DFT results

RPBE//r²SCAN+rVV10 run on Ge(100)-(2×1), with one H on each dimer atom, etch step Br(g) → Br (on its neighbour Ge), with none of the surface's bonds parted (the first reaction of Br• near the Ge-Ge back bond of (*Ge)GeBr3; once the site has reacted with 2 HBr), 1.28 nm² cell (remark: r2SCAN+rVV10 missed its lab check on barriers; a barrierless path may exist; a lower path may exist; another bond may react more easily; its electronic state is in doubt; semilocal DFT tends to lower or remove radicals' barriers; the etchant has already bound at the start; the saddle may be that of another motion; without the halogen atom's spin-orbit coupling) finished: transition-state energy (relative to the separated reactants) = -0.21 eV
r²SCAN+rVV10 run on hybrid organosilica glass (SiCOH) with CH2 substituted for one in four bridging oxygens (simulation cell Si32C16O48H32), reaction Si-C + HBr → Si-Br + H-C of one molecule with one Si-C bond, representative scissile bond of 1.85 Å, attacked Si center bearing 2 O and 2 C, departing C bearing 2 H and 2 Si, angled 109°, 109° and 110° from that bond (remark: barely checked against measurements; the glass is a bond-switching model; probably about 0.2 eV too low, to judge by coupled cluster on molecules) finished: transition-state energy (relative to the free gas and the empty glass) = 1.44 eV, activation barrier (from the molecule's lowest state beside the bond) = 1.21 eV